First-principles data

1. Ca2ScAlS5 (Cmc21): r2SCAN (remark: without LO-TO splitting) ω_max(Γ) 534 cm⁻¹